DFT results

1. MgZnO2 (Ama2), In substituting for Zn (site 1 of 2), 1 in 8: DFT (LDA) (remark: doubtful: it includes the strain energy of another functional's geometry) energy of substitution 1.1 eV
2. rhombohedral Cl1 H1 Na2 (R-3m), point defect Se_Cl, biaxially strained by -0.8% in the (0001) plane ({111} in cubic notation), substituted fraction 1/7: DFT (PBEsol) energy of substitution 3.5 eV
3. triclinic Ge6 S1 Te5 (P1), point defect C_Ge (site 4 of 6), 1 out of 12: AM05 (remark: doubtful: it includes the strain energy of another functional's geometry) energy of substitution 4.1 eV
4. Al2 Se1 Te1, point defect Pb_Al (next to 1 Al and 3 Te) in a sheet, 1 out of 18: PET-OMat-S (machine-learned potential) energy of substitution 1.1 eV
5. monoclinic Ge1 Si7 (Cm), point defect As_Ge, 1 out of 4: DFT (PBEsol) energy of substitution 0.3 eV
6. low quartz (silicon(IV) oxide), point defect Ge_Si, 1 out of 9: vdW-DF-C09 (remark: doubtful: it includes the strain energy of another functional's geometry) energy of substitution 3.7 eV
7. cryolite-type Na3ScCl6, point defect In_Sc, 1 out of 4: DFT (PBE) energy of substitution 4.1 eV
8. In2GaAlO6 (P-6m2), Si substituting for In, 1 in 6: DFT (PBE) energy of substitution -0.8 eV
9. TiVRuC (P-3m1), B substituting for C (next to 6 Ti), 1 in 8: DFT (PBEsol) energy of substitution 1.5 eV
10. tetragonal Ag1 F2 Li1 (I-42d), point defect Zn_Li, 1 out of 8: optB88-vdW (remark: doubtful: it includes the strain energy of another functional's geometry) energy of substitution 2.5 eV
11. trigonal Hf2 Se6 Zr1 (P-3m1), point defect I_Se (site 1 of 3), 1 out of 24: PBE+D3(BJ) energy of substitution 0.2 eV
12. trigonal Cd1 S1 Se1 Zn1 (P3m1), point defect As_S (next to 3 Cd and 1 Zn), 1 out of 8: DFT (PBE) energy of substitution 2.2 eV